First-principles data

1. La3Th3PaO13 (space group R-3): r²SCAN average volume per atom 15.7 Å³ per atom
2. Hf2Te5 (space group Pmma): r²SCAN+rVV10 average volume per atom 33.0 Å³ per atom
3. VBi2O4 (space group No. 10): r²SCAN+U+rVV10 average volume per atom 15.1 Å³ per atom
4. Sn3Ta13 (space group No. 47): r²SCAN average volume per atom 18.5 Å³ per atom
5. Zn2GaO6N (space group No. 14): r²SCAN+rVV10 average volume per atom 11.6 Å³ per atom
6. Zr2SiO6 (space group No. 136): r²SCAN average volume per atom 11.0 Å³ per atom
7. RhGaFeCuO5 (space group No. 156): HSE06+D3 average volume per atom 10.8 Å³ per atom
8. Tc4Li3ON7 (space group No. 186): r²SCANh average volume per atom 9.5 Å³ per atom
9. AlCuLa2O6 (space group No. 14): r²SCAN+U average volume per atom 11.2 Å³ per atom
10. LiTiMoS4 (space group Imma): r²SCAN average volume per atom 18.9 Å³ per atom
11. Ru3Si (space group No. 123): r²SCAN average volume per atom 13.0 Å³ per atom
12. Ta4MnCo3Te8 (space group No. 156): r²SCAN+rVV10 average volume per atom 24.2 Å³ per atom